tetragonal NbKO$_3$
functional: r²SCAN
calculated direct band gap: 2.903 eV

GeS2 in Fdd2, +4.5% shear strain between [001] and [010]
functional: HSE
calculated direct band gap: 3.706 eV

scheelite-type ZnCaF$_4$
functional: PBEsol+D3(BJ)
calculated direct band gap: 5.317 eV

cubic ordered HfGe$_{0.25}$Sn$_{0.75}$ in P-43m
functional: r2SCAN+rVV10
remark: doubtful: the gap is so narrow that the bands may be crossed or inverted
calculated direct band gap: 0.117 eV

hexagonal SrLiP in P6$_3$/mmc
functional: LDA
calculated direct band gap: 1.344 eV

monoclinic Tl$_3$TeCl in C2/m
functional: HSE
calculated direct band gap: 1.222 eV

trigonal In$_2$Sc$_3$YN$_6$ in P3m1, (10-10)-plane biaxial strain: +4.5%
functional: HSE
calculated direct band gap: 1.898 eV
strain energy per atom: 58.55 meV per atom
half-trace of the in-plane stress tensor (compression negative): 15.55 GPa

monoclinic InScS$_3$ in P2$_1$/m
functional: HSE
calculated direct band gap: 2.935 eV

orthorhombic Co$_2$LuLaSi$_2$ in Imma, +1.2% strain applied along the [100] axis
functional: HSE
remark: doubtful
calculated direct band gap: 0.564 eV

tetragonal Cd$_4$SbAsI$_2$ in I-4
functional: r2SCAN0
calculated direct band gap: 2.281 eV

monoclinic Al$_2$Sr$_3$As$_4$ in C2/c, (100)-plane biaxial strain: +1.5%
functional: HSE
calculated direct band gap: 1.869 eV

rhombohedral ordered Hg$_{0.25}$Mg$_{0.75}$S in R3m
functional: GGA-PBEsol
calculated direct band gap: 1.195 eV